{"compound": "cubic Rb2VMnF6", "space_group": "Fm-3m, #225", "method": "DFT-PBEsol", "mean atomic volume [A^3/atom]": 14.7}
{"compound": "cubic BaSr3Mg4", "space_group": "Im-3m, #229", "method": "HSEsol", "computed band-gap energy [eV]": 0.00}
{"compound": "hexagonal Hf4ZnSnN2", "space_group": "P-6m2, #187", "method": "DFT-PBEsol", "mean atomic volume [A^3/atom]": 15.8}
{"compound": "Mg2SnTe3", "space_group": "Immm", "method": "MS0", "E_f [eV/atom]": -0.63}
{"compound": "monoclinic Rb2KInBr4", "space_group": "P2/m, #10", "method": "RS-DDH", "computed band-gap energy [eV]": 5.09}
{"compound": "rhombohedral Ba2AgCu", "space_group": "R3m, #160", "system": "-1% biaxial strain in the (11-20) plane", "method": "DFT-HSE06", "minimum optical phonon frequency ω_min at the Γ point (imaginary modes negative) [cm^-1]": 45.31}
{"compound": "cubic Co7Ag", "space_group": "Fm-3m, #225", "method": "EAM (force field)", "remark": "without LO-TO splitting", "highest phonon wavenumber at q = 0 (without LO–TO splitting) [cm^-1]": 306}
{"compound": "tetragonal Mg4RhCu3", "space_group": "P4/mmm, #123", "method": "DFT (LDA)", "E_f [eV/atom]": -0.18}
{"compound": "Cu6In2N", "space_group": "Fm-3m", "method": "SOGGA", "minimum optical phonon frequency ω_min at the Γ point (imaginary modes negative) [cm^-1]": 56.38}
{"compound": "tetragonal CuAgAl2Te4", "space_group": "I-4, #82", "method": "DFT-r2SCAN", "E_f [eV/atom]": -0.43}
{"compound": "hexagonal pentafluorophosphorane", "space_group": "P6_3/mmc, #194", "method": "HSE06+BSE", "E_b^exc of the direct-exciton ground state [eV]": 3.842, "first bright exciton energy E_X [eV]": 7.092, "n(589 nm) with excitonic effects": 1.381}
{"compound": "hexagonal MgW4AlC2", "space_group": "P-6m2, #187", "method": "DFT-HSE06", "mean atomic volume [A^3/atom]": 13.6}